Computed values

PBE0 run on monoclinic HfO2 (No. 14), Al–Mg complex (AlHf–MgHf) (remark: the host may rearrange around Al_Hf–Mg_Hf(0)) finished: E_bind (positive means attraction) for Al_Hf^{0} + Mg_Hf^{0} ⇌ (Al_Hf-Mg_Hf)^{0} = 1.11 eV